Calculated properties

## pristine p(2×2)-reconstructed Ge(100) with buckled dimers, surface Ge atom (bonded to 4 Ge; 1.6 Å below the surface's top heavy atom; one of 8 alike)
r2SCAN ΔSCF on r2SCAN+rVV10 geometries results
remark: a 3p hole stands in for the 3d one
binding energy E$_{b}$ of the germanium 3d5/2 level with respect to the vacuum level on a scale anchored to one measured peak: 33.65 eV
ΔE$_{B}$(Ge 3d5/2) relative to the substrate line: -0.15 eV
Ge 3d5/2 initial-state shift vs. the substrate line: -0.11 eV
Ge 3d5/2 XPS shift due to final-state effects, measured from the substrate's own peak: -0.04 eV

## Si0.5Ge0.5(100), with OH on each dimer's Si and H on its Ge, on alternate sides of the row, surface Ge atom (bonded to H, 2 Ge and Si, and to Mo of the adsorbate; 1.7 Å below the adsorbate-free surface's top heavy atom) beside reacted MoO2Cl2 (split into Cl2MoO (on Ge and H) and O (on Ge and Si)), coverage 0.82 per nm²
PBEsol ΔSCF on r2SCAN+rVV10 geometries results
remark: its lab check passed, but had no case like this; one random arrangement of the alloy; a 3p hole stands in for the 3d one; other products may be lower
Ge 3d5/2 binding energy (referenced to the vacuum level of the adsorbate-free surface, calibrated to one measured line): 33.49 eV
ΔE$_{B}$(Ge 3d5/2) relative to the substrate line: 0.12 eV